ωB97X-D3(BJ) gives the transition state of the gas-phase oxidative addition Mo(CO)5 + HBr → MoHBr(CO)5 (singlet path, step 2 of 2) a bromine–hydrogen distance for the bond that the reaction cleaves of 1.80 Å, a Mayer bond order for the bromine–hydrogen bond that undergoes cleavage in the reaction of 0.36, a r(Mo–Br) for the bond made in the reaction of 2.68 Å, a Mo–Br Mayer BO (bond made in the reaction) of 0.67, a r(Mo–H) for the bond made in the reaction of 1.77 Å and a Mo–H Mayer BO (bond made in the reaction) of 0.47. ωB97X-D3(BJ) predicts that the gas-phase transition state leading from RhCl(CO)2 and HBr to the oxidative-addition product RhHBrCl(CO)2 (singlet path) has a Br···H separation in the bond undergoing cleavage of 1.80 Å, a Br–H Mayer BO (bond being broken) of 0.40, a forming Rh–Br bond length of 2.46 Å, a forming-bond Rh-Br Mayer BO of 0.68, a forming Rh–H bond length of 1.61 Å and a forming-bond Rh-H Mayer BO of 0.58. ωB97X-D3(BJ) gives the reactant complex of the gas-phase oxidative addition Ir(MeCp) + HBr → IrH(MeCp)Br (triplet) a bromine–hydrogen distance for the bond that the reaction cleaves of 1.43 Å, a Mayer bond order for the bromine–hydrogen bond that undergoes cleavage in the reaction of 0.93, a r(Ir–Br) for the bond made in the reaction of 2.45 Å, an Ir–Br Mayer BO (bond made in the reaction) of 0.58, a r(Ir–H) for the bond made in the reaction of 3.17 Å and an Ir–H Mayer BO (bond made in the reaction) of 0.02.